DFT results

Sc3Ru2Ag3Zn4 (P4/mmm, No. 123) was studied in r2SCAN, where its bulk modulus equals 114 GPa.